| Compound | Case | Method | Remark | Result |
|---|---|---|---|---|
| Al/Ru-terminated RuAl(110) with adsorbed RuH2(PF3)4 | - | r2SCAN+rVV10//rev-vdW-DF2 | the same calculation in rev-vdW-DF2 missed its lab check on binding energies; a pose with a barely broken bond is lower; some starts fell apart, so it may be short-lived; the slab's lower magnetic state isn't used | adsorption Gibbs free energy ΔG_ads(T, p) at T = 200 °C and p = 10 Pa, harmonic approximation -0.09 eV; adsorption Gibbs free energy ΔG_ads(T, p) at T = 300 °C and p = 10 Pa, harmonic approximation 0.21 eV; adsorption Gibbs free energy ΔG_ads(T, p) at T = 400 °C and p = 10 Pa, harmonic approximation 0.50 eV |
| 2H-MoTe2:Nb (P63/mmc, [Nb] = 2.6×10²⁰ cm⁻³, 2% of Mo sites) | layered bulk, periodic dopants (q = 0), undoped r2SCAN+rVV10 cell, w/o SOC | TASK on r2SCAN+rVV10 geometries | not checked against measurements | hole–dopant scattering potential (rms matrix element × cell volume) for states 1.08 Å⁻¹ apart and 0.10 eV from the band edge 27 eV Å³ |